Simulation summary

crystal; space group; functional; result
YVPt2Sn2; Pmn21; r2SCAN; "avg. Bader vol. (Y) 15.2 Å³; avg. Bader vol. (V) 11.9 Å³; avg. Bader vol. (Pt) 27.0 Å³; avg. Bader vol. (Sn) 23.3 Å³"
Ni3Pd2Ga8; Cmmm; r2SCAN; "avg. Bader vol. (Ni) 13.1 Å³; avg. Bader vol. (Pd) 19.7 Å³; avg. Bader vol. (Ga) 14.5 Å³"
tetragonal Sc₁₂RuAl₃; P4/mmm; r2SCAN; "avg. Bader vol. (Sc) 16.0 Å³; avg. Bader vol. (Ru) 36.2 Å³; avg. Bader vol. (Al) 36.9 Å³"
orthorhombic Ti₃Ru₄Al; Pmmm; r2SCAN; "avg. Bader vol. (Ti) 9.0 Å³; avg. Bader vol. (Ru) 20.1 Å³; avg. Bader vol. (Al) 5.8 Å³"
gamma-Na2B4O7; P-1; r2SCAN; "avg. Bader vol. (Na) 8.8 Å³; avg. Bader vol. (B) 1.4 Å³; avg. Bader vol. (O) 15.4 Å³"
orthorhombic ScCuAl; Imma; r2SCAN; "avg. Bader vol. (Sc) 12.0 Å³; avg. Bader vol. (Cu) 20.6 Å³; avg. Bader vol. (Al) 15.9 Å³"
monoclinic La₂FeInO₆; P2₁/c; r2SCAN+U; "avg. Bader vol. (La) 17.9 Å³; avg. Bader vol. (Fe) 7.5 Å³; avg. Bader vol. (In) 11.1 Å³; avg. Bader vol. (O) 12.9 Å³"
HgCdIn2I4; C2/m; r2SCAN+rVV10; "avg. Bader vol. (Hg) 34.8 Å³; avg. Bader vol. (Cd) 18.8 Å³; avg. Bader vol. (In) 27.6 Å³; avg. Bader vol. (I) 42.0 Å³"